DFT results

- tetragonal PtCo2FeN (P4/mmm, tetragonal), P = 6 GPa: LDA net magnetization 1.13 μB per atom
- LiFeHfSnO6 (R3), on the lattice of LiFeHfTiO6: PBEsol net magnetization 0.50 μB per atom
- double perovskite MoFeSr2O6 (I4/mmm, tetragonal): HSE06 (remark: doubtful) net magnetization 0.40 μB per atom; vs observed: saturation moment per atom 0.3 μB (double perovskite, polycrystal, reduced by Fe/Mo antisite disorder)
- cubic TlCuCs2F6 (Fm-3m, cubic), keeping the Rb2CuTlF6 lattice: PBEsol net magnetization 0.03 μB per atom
- monoclinic Nb2CuO6 (C2/m, monoclinic): HSE06 (remark: not the ground state) net magnetization 0.11 μB per atom
- monoclinic NiCoSi2 (P2_1/m, monoclinic): r2SCAN+rVV10 net magnetization 0.12 μB per atom
- Mn2N (P42/mnm): r2SCAN net magnetization 1.92 μB per atom
- hematite (Fe2O3), P = 5 GPa: HLE17 (remark: doubtful: the result may owe much to the strain of another method's geometry) net magnetization 1.97 μB per atom; vs observed: Fe2O3 (α (hematite), R-3c) at ambient pressure: saturation moment per atom 0.002 μB (in a saturating field, along perpendicular to [111], weak ferromagnetic moment of canted antiferromagnet)
- TiCrPd4 (C2/m): r2SCAN (remark: not the ground state) net magnetization 0.52 μB per atom
- tetragonal ZnMnAgAsTe4 (I-4, tetragonal), keeping the AgLiMnAsTe4 lattice: PBEsol net magnetization 0.62 μB per atom
- rhombohedral Mn2CuGeO6 (R3, rhombohedral): r2SCAN net magnetization 0.10 μB per atom
- L12 InNi3, [110]–[001] shear strain: +3.6%: rVV10 net magnetization 0.18 μB per atom
- orthorhombic Co4Ni2MoNb (Cmmm, orthorhombic), keeping the NbMoIr2Co4 lattice: PBEsol net magnetization 0.07 μB per atom
- rhombohedral NdLuO2 (R-3m, rhombohedral), keeping the GdNdO2 lattice: HSE06 net magnetization 0.88 μB per atom
- tetragonal NpSi3 (P4/mmm, tetragonal), (001) in-plane biaxial strain of +1.6%: HSE06 net magnetization 0.00 μB per atom
- trigonal Fe6CAs2 (P-31m, trigonal), P = 10 GPa: HSE06 (remark: doubtful: it relaxed to a cell whose proportions differ from the given one's by over 8%) net magnetization 1.95 μB per atom